{"formula": "orthorhombic Sn4Co", "sg": "Ccce", "case": "(110) surface, 8.2 Å film", "xc": "DFT-LDA", "remark": "doubtful: it includes the strain energy of another functional's geometry", "surface energy γ [J m⁻²]": 0.8}
{"formula": "Sc4Pt2Ag", "sg": "R-3m", "case": "(10-11) surface, 7.9 Å film", "xc": "BEEF-vdW", "remark": "doubtful: it includes the strain energy of another functional's geometry", "surface energy γ [J m⁻²]": 1.3}
{"formula": "rhombohedral RbCsO", "sg": "R3m", "case": "(11-20) surface, 4.1 Å film", "xc": "r²SCAN", "surface energy γ [J m⁻²]": 0.2}
{"formula": "tetragonal Pd3Ti5", "sg": "P4/mmm", "case": "(110) surface, 10.2 Å film", "xc": "r²SCAN", "surface energy γ [J m⁻²]": 2.0}